Simulation summary

Task: estimate the PET-MAD-S 1.6+D3(BJ) (machine-learned potential) result for In3PAsSb (space group P3m1, trigonal).
Answer: frequency of the lowest Γ-point optical mode (negative values denote imaginary frequencies) 36.14 cm⁻¹

Q: What does HSE06 give for a 2D slab of BiSbTe3 (space group R3m, rhombohedral) (1L nanosheet) (remark: doubtful)?
A: The electron affinity (EA) is 4.21 eV.

Task: estimate the HSE06@PBE result for AlHfZrNbO8 (space group I-4).
Answer: theoretical band gap 4.95 eV

Task: estimate the AM05 result for tantala (space group Pbam, orthorhombic).
Answer: theoretical largest spacing between adjacent energy levels near the Fermi level 2.774 eV and theoretical energy gap between occupied and unoccupied states 2.774 eV
Measurements on Ta2O5 (phase not stated) find a band gap of 3.9 eV.

Task: estimate the PBEsol+D3(BJ) result for a 2D slab of 2H-tin disulfide (space group P-3m1, trigonal) (layer count 5).
Answer: electron affinity (EA) 5.28 eV
Measurements on SnS2 (P-3m1) find an electron affinity of 4.16 eV (single crystal, 300 K, slight surface contamination, possible band bending, XPS and IPES).

Task: estimate the PBE+D3(BJ) result for SnSSe (space group C2/m, monoclinic).
Answer: a-axis lattice constant 13.47 Å, b-axis lattice constant 3.759 Å, c 6.491 Å, theoretical density 5.284 g/cc, ⟨d_NN⟩ 2.629 Å and angle between the a and c axes of the conventional cell 118.6 degrees

Task: estimate the MACE-MPA-0 (machine-learned potential) result for the (100) WGeSi surface (space group I4mm, tetragonal) (6.5 Å thick layer).
Answer: E_surf 2.24 J m-2

Task: estimate the PET-MAD-S 1.6 (machine-learned potential) result for the (110) ordered CuHg0.5Zn0.5 surface (space group Pmmm, orthorhombic) (8.6 Å thick layer).
Answer: E_surf 0.94 J m-2

Q: What does LDA give for an As-on-S substitution (As_{S}) (site 1 of 3) in zinc sulphide (space group R3m, rhombohedral) (sublattice concentration 1/12)?
A: The substitution energy E_sub is 2.65 eV.

Task: estimate the MACE-MPA-0 (machine-learned potential) result for Al6GaScN8 (space group F-43m, cubic).
Answer: bulk modulus B_0 177 GPa

Task: estimate the r2SCAN+rVV10 result for a neutral N vacancy (site 3 of 4) in Nb4WCN4 (space group P3m1) (40-atom cell, from the pure elements) (remark: doubtful: it includes the strain energy of another functional's geometry).
Answer: formation energy E_f 3.96 eV

Task: estimate the r2SCAN+rVV10 result for a Zn-on-Al substitution (Zn_{Al}) (site 3 of 4) in Al4TeSeS2 (space group P3m1, trigonal) (sublattice concentration 1/16).
Answer: substitution energy E_sub 0.51 eV